{"compound": "YTi2Rh2", "space_group": "I4/mmm", "system": "(100) surface, 8.4 Å film", "method": "r²SCAN+SOC", "N(E) within ~0.2 eV of EF [states/eV per atom]": 1.279}
{"compound": "cubic EuGePt(001) slab", "space_group": "P213", "system": "6.5 Å slab", "method": "HSE06", "N(E) within ~0.2 eV of EF [states/eV per atom]": 0.412, "spin polarisation near the Fermi level [%]": -6.70, "largest atomic spin magnetic moment [Bohr magnetons]": 6.953}
{"compound": "Ti2FeIr", "space_group": "Fm-3m", "system": "(110) surface, 4.3 Å film", "method": "LDA", "N(E) within ~0.2 eV of EF [states/eV per atom]": 0.855, "largest atomic spin magnetic moment [Bohr magnetons]": 0.001}
{"compound": "HfGeTe", "space_group": "P4/nmm", "system": "(100) surface, 5.8 Å film", "method": "SOGGA", "N(E) within ~0.2 eV of EF [states/eV per atom]": 0.760}
{"compound": "V3S2", "space_group": "I4/mmm", "system": "sheet, 3 layers", "method": "LDA", "N(E) within ~0.2 eV of EF [states/eV per atom]": 0.647}
{"compound": "tetragonal AgBa5Zn4(110) slab", "space_group": "P4/mmm", "system": "11.3 Å slab", "method": "r²SCAN", "N(E) within ~0.2 eV of EF [states/eV per atom]": 0.988}
{"compound": "tetragonal Al5Ta4(100) slab", "space_group": "I4/mmm", "system": "8.8 Å slab", "method": "r²SCAN", "N(E) within ~0.2 eV of EF [states/eV per atom]": 0.563}
{"compound": "hexagonal HfN2Zr(11-20) slab", "space_group": "P-6m2", "system": "9.4 Å slab", "method": "optB88-vdW", "N(E) within ~0.2 eV of EF [states/eV per atom]": 0.460}
{"compound": "monoclinic Pd2Pt4V(001) slab", "space_group": "C2/m", "system": "12.2 Å slab", "method": "r²SCAN", "N(E) within ~0.2 eV of EF [states/eV per atom]": 1.155}
{"compound": "monoclinic Cu2NiSn4(010) slab", "space_group": "C2/m", "system": "4.1 Å slab", "method": "HSE12", "N(E) within ~0.2 eV of EF [states/eV per atom]": 0.329}
{"compound": "tetragonal Mn2P2Zr(100) slab", "space_group": "I4/mmm", "system": "7.6 Å slab", "method": "LDA", "remark": "doubtful", "N(E) within ~0.2 eV of EF [states/eV per atom]": 1.123}
{"compound": "tetragonal As2Pd7Sb2Zn(001) slab", "space_group": "I4/mmm", "system": "14.9 Å slab", "method": "GAM", "remark": "doubtful", "N(E) within ~0.2 eV of EF [states/eV per atom]": 0.493}